Simulation summary

amorphous hydrogenated silicon with 10 at.% hydrogen content (simulated as H12Si108), one Ar atom, at one cell's lowest site, centred 2.57 Å from the nearest atom of the undisturbed glass, closest contact Ar to H 2.65 Å, at rest
functional: r2SCAN+rVV10
remark: a learned potential made the glass
rigid-host harmonic ω_max of the guest: 100 1/cm
2nd highest harmonic frequency from the guest-only partial Hessian: 70 1/cm
guest harm. vib. freq. (3rd highest, glass fixed): 50 1/cm